Calculated properties

Co5Ba5O14 (C2)
functional: r2SCAN+U
mean Bader charge (Ba): 1.61 e
mean Bader charge (Co): 1.60 e
mean Bader charge (O): -1.15 e